When Si incorporated on the O sublattice in tetragonal ZrO<sub>2</sub> is calculated with DD-RSH-CAM (remark: this charge state isn't settled), the nearest-neighbour distance d<sub>NN</sub> of Si (neighbour: Zr), charge -4 is 2.42 Å and the off-centre displacement of the Si atom at charge -4 is 0.70 Å.